orthorhombic Cd3TeSe2 (010) [Fdd2] by r2SCAN+rVV10 → γ_surf 0.4 J/m^2
tetragonal Ga6AgNa (100) [P4/mmm] by r2SCAN → γ_surf 0.7 J/m^2
tetragonal InAu2Mg7 (114) [I4/mmm] by r2SCAN+rVV10 → γ_surf 0.9 J/m^2
Pd5InAl2 [I4/mmm], (001) surface by r2SCAN → γ_surf 1.3 J/m^2
tetragonal Ga2InPd7 (114) [I4/mmm] by r2SCAN+rVV10 → γ_surf 1.6 J/m^2
LiNbO3-type ZnSnO3 [R3c], (10-17) surface by PBEsol (remark: may be polar) → γ_surf 1.4 J/m^2
trigonal Mn3Si2Se6 (0001) [P-31c] by r2SCAN → γ_surf 0.3 J/m^2
triclinic Nb2Cu3O8 (010) [P-1] by r2SCAN → γ_surf 0.9 J/m^2